| crystal | space group | case | functional | remark | result |
|---|---|---|---|---|---|
| Sn2TeSe6 | C2/m | selenium self-interstitial (Se_{i}) | DD-RSH-CAM | further charges may be stable | charge-state transition level (2+/0) referenced to the VBM 0.32 eV; charge-state transition level (2+/0) under the CBM 0.31 eV |
| LaAuAl4Ge2 | R-3m | - | DFT (r2SCAN) | - | modulus of the gold nuclear quadrupole coupling e²Qq/h 77.5 MHz; position of the highest-frequency peak in the gold NQR spectrum 38.7 MHz |
| V2W | P-3m1 | - | r2SCAN+SOC | - | magnetocrystalline anisotropy coefficient -1.83 MJ/m³; magnetocrystalline energy -0.24 meV per magnetic atom |
| OsCl4F2 | P-1 | - | r2SCAN+rVV10 | - | principal EFG component V_zz at the Os site 4.37 ×10²¹ V/m²; electric field gradient asymmetry η at the osmium nucleus 0.35; modulus of the osmium nuclear quadrupole coupling e²Qq/h 90.8 MHz; position of the highest-frequency peak in the osmium NQR spectrum 46.3 MHz |
| CaVRh2 | P4/mmm | - | DFT (r2SCAN) | - | spin wave stiffness D 785 meV Å²; micromagnetic exchange constant 3.7 pJ/m |
| Ba2N | C2/m | - | r2SCAN+rVV10 | - | cohesive energy (E_coh) 3.73 eV atom⁻¹; N(E_F) 0.23 per eV per atom; band-structure Sommerfeld coefficient γ_band 1.59 mJ/(mol K²); volumetric mass density 4.67 g/cm^3 |
| ZrIrSi2 | Cmcm | - | DFT (r2SCAN) | - | principal EFG component V_zz at the Ir site 16.8 ×10²¹ V/m²; electric field gradient asymmetry η at the iridium nucleus 0.74 |
| Rh2Pt8Ag | C2/m | - | r2SCAN+SOC | - | Rh orbital moment for magnetization along [0.33 0 1] 0.016 μ_B; Ag orbital moment for magnetization along [0.33 0 1] -0.005 μ_B; orbital moment μ_L of Rh for b-axis magnetisation 0.020 μ_B; orbital moment μ_L of Ag for b-axis magnetisation -0.004 μ_B |
| LiTl3Mn2Cl9 | P-3m1 | - | DFT (r2SCAN) | - | spin wave stiffness D 150 meV Å²; micromagnetic exchange constant 1.5 pJ/m |
| Ca5Bi3F | I4/mcm | oxygen replacing fluorine (O_{F}), in the growth regime where the defect forms most readily | r2SCAN+rVV10 with HSE06 band edges | - | formation energy E_f of the defect with charge 0 for a Fermi level at the top of the valence band 0.08 eV; formation energy E_f of the defect with charge -1 for a Fermi level at the top of the valence band 0.09 eV |
| NiSe | R3m | - | r2SCAN+SOC | - | magnetocrystalline anisotropy coefficient -0.48 MJ/m³; magnetocrystalline energy -0.097 meV per magnetic atom |
| Cu2VS4 | P-42m | - | r2SCAN+rVV10 | - | net spin moment 0.00 μB/atom |
| Cs8Au3Cl4 | C2/m | - | r2SCAN+rVV10 | - | band center ε_5p − E_VBM of occupied Cs states -10.48 eV; band center ε_5d − E_VBM of occupied Au states -4.28 eV; band center ε_3p − E_VBM of occupied Cl states -4.84 eV |
| BaSrIrGe | R3m | - | r2SCAN+rVV10 | - | principal EFG component V_zz at the Ir site 29.0 ×10²¹ V/m²; electric field gradient asymmetry η at the iridium nucleus 0.00; modulus of the iridium nuclear quadrupole coupling e²Qq/h 573 MHz; position of the highest-frequency peak in the iridium NQR spectrum 286 MHz |
| tetragonal YC2 | I4/mmm | at 600 K | DFT (r2SCAN) | - | κ-weighted median phonon lifetime for transport along the least conductive direction 7.8 ps |
| V2NiPd8 | C2/m | - | r2SCAN+SOC | - | magnetocrystalline anisotropy coefficient 0.12 MJ/m³; magnetocrystalline energy 0.040 meV per magnetic atom |
| Mg2IrAg2 | I4/mmm | - | DFT (r2SCAN) | - | principal EFG component V_zz at the Ir site 10.7 ×10²¹ V/m²; electric field gradient asymmetry η at the iridium nucleus 0.00 |
| Ti3MnPd2Al3 | P-62m | - | DFT (r2SCAN) | - | Curie point 51 K; magnetic transition temperature from mean-field theory (MFT) 60 K; Weiss constant θ 60 K |
| Li2ZnNpF8 | Cmmm | - | DFT (r2SCAN) | - | minimum lithium–fluorine bond distance d_min 1.92 Å; minimum zinc–fluorine bond distance d_min 1.93 Å; minimum neptunium–fluorine bond distance d_min 2.11 Å |
| Sr2CuSi | Amm2 | - | DFT (r2SCAN) | - | intraband plasma frequency 2.28 eV; rms Fermi velocity ⟨v_F²⟩^(1/2) 3.49 ×10⁵ m/s; electrical resistivity times electron MFP 34.3 ×10⁻¹⁶ Ω m²; lowest free-carrier plasma energy 1.10 eV; largest principal plasma frequency 3.18 eV; electrical resistivity times electron mean free path (ρ·λ) for transport along the best axis 18.5 ×10⁻¹⁶ Ω m² |
| scheelite LuNbO4 | I4_1/a | - | r2SCAN with HSE06 band edges | only lower bounds | n-type doping limit below the CBM 0.57 eV |
| BaSeO4 | P21/c | at 300 K | DFT (r2SCAN) | - | upper cut-off frequency enclosing 50% of the integrated spectral thermal conductivity κ(ω) for 100 nm grains 52 1/cm |
| Ba2LaTaO6 | P2_1/c | lanthanum antisite on the barium site (La_{Ba}), in the growth regime where the defect forms most readily | r2SCAN with HSE06 band edges | further charges may be stable | defect formation enthalpy with the Fermi energy at midgap -0.80 eV |
| Co2Ni3Rh2 | C2/m | - | r2SCAN+SOC | - | magnetocrystalline anisotropy coefficient 0.32 MJ/m³; magnetocrystalline energy 0.033 meV per magnetic atom; magnetic anisotropy field H_K 0.70 T; magnetic hardness parameter 0.55; theoretical maximum energy product 258 kJ/m³ |